{"compound": "HfSSe", "space_group": "P2/m, #10", "method": "r2SCAN+D3(BJ)", "calculated band gap [eV]": 0.88}
{"compound": "BiSb5Te9", "space_group": "Cm", "method": "rev-vdW-DF2", "calculated band gap [eV]": 0.00}
{"compound": "Sn₂ZnO₃", "space_group": "P2₁/m, #11", "method": "PBE+D3(BJ)", "calculated band gap [eV]": 0.86}
{"compound": "Lu₂AlGaB₈", "space_group": "Amm2, #38", "system": "(010)-oriented surface, 4.6 Å slab", "method": "r²SCAN", "calculated band gap [eV]": 0.00}